Computed values

When the reaction Mo(CO)6 → Mo(CO)5* + CO at a full inhibitor layer of 2,2,6,6-tetramethyl-3,5-heptanedione (enol) (bound by Hthd + OH* → C11H19O2* + H2O; 1.4 per nm²), less one molecule per cell, on amorphous SiO2 with 4.1 OH per nm² (1.45 nm² cell, gas at 10 Pa) is calculated with transition-state theory on rev-vdW-DF2//r2SCAN+rVV10 (remark: not checked against measurements; from a constrained structure, not a true saddle; one patch of a glass that a learned potential made; the slab has a lower form; with estimated vibrations), the Arrhenius activation energy of the reaction from the adsorbed state at 250 °C is 1.40 eV, the log10 k_fwd (k_fwd in s⁻¹, adsorbed reactant) at 250 °C is -1.4, the common logarithm of the rate coefficient for the reverse process (per second) at 250 °C is 5.9 and the log10 of the reaction probability at 250 °C is -12.2.